[revPBE] W2MoSi6 (C222), neutral W vacancy, 36-atom cell, from the pure elements (remark: doubtful: it includes the strain energy of another functional's geometry): formation enthalpy = 2.1 eV
[PBE] ordered Sn0.375Si0.625 (P-43m), Li_i[0], 32-atom cell, Sn-rich growth conditions: formation enthalpy = 0.1 eV
[PBEsol] TiCrC2 (R-3m), neutral Cr vacancy, 28-atom cell, from the pure elements: formation enthalpy = 5.0 eV
[PBE+D3] SiO2 (C2), neutral Si vacancy (site 2 of 3), 24-atom cell, O-rich (remark: doubtful: it includes the strain energy of another functional's geometry): formation enthalpy = 7.6 eV